DFT-r2SCAN gives an In atom (bonded to 4 O and 1 H; to 6 O without the defect; 1.82 Å from the defect) at an O vacancy holding one H (charge +1; as H on metal; the missing O was bonded to 3 In and 1 Zn; nearest metals In at 1.8 Å, In at 2.5 Å, In at 2.8 Å, In at 2.9 Å and Zn at 3.0 Å) in InGaZnO4 in a low-density amorphous state at 5.53 g/cm³ (remark: not checked against measurements; a learned potential made the glass; without the cell's charged background, about 0.2 eV higher per unit of positive charge; with the core hole its sign may differ) an initial-state In 1s binding energy relative to the average for indium in the defect-free film of 0.24 eV and an initial-state In 1s core-level binding energy shift relative to the same atom in the defect-free structure of 0.11 eV.